Calculated properties

formula; system; functional; remark; energy of reaction (referenced to the free gas and pristine glass, with the byproduct desorbed to the gas phase, negative when favorable) [eV]
hydrogenated amorphous silicon carbonitride (a-SiCN:H, 39 at.% H, Si₃₆N₂₂C₂₈H₅₄ cell); reaction Si-H + H2O → Si-OH + H2 of one molecule with one Si-H bond, minimum encountered when sampling such bonds; PBE0-D3(BJ) on r2SCAN+rVV10 geometries; "the same calculation in r2SCAN+rVV10 missed its lab check on reaction energies; the glass is a bond-switching model"; -1.13